Simulation summary

At the r2SCAN + spin-orbit coupling level, hole carriers in monoclinic Ba5 Bi2 O2 (space group C2/m) (remark: The undoped crystal's own electrons and holes change the coefficient by 10 μV/K or more up to 10¹⁹ per cm³ at 900 K, and the second set's often at heavier doping and lower temperature too. Those values hang on the gap, and on giving electrons and holes the same relaxation time. r2SCAN usually makes a gap too narrow. HSE06 gives these bands a gap of 1.11 eV) shows a maximum PF/τ at 300 K of 14 ×10¹⁰ W/(m K² s), a maximum PF/τ at 600 K of 19 ×10¹⁰ W/(m K² s) and a maximum PF/τ at 900 K of 18 ×10¹⁰ W/(m K² s). According to r2SCAN, Cs3B6H12Se4Br (space group P63mc) (remark: signs depend on the cell's orientation) has an electronic EO coefficient r33^el of -0.50 pm/V, an electronic EO coefficient r13^el of 0.03 pm/V and an electronic EO coefficient r51^el of 0.03 pm/V.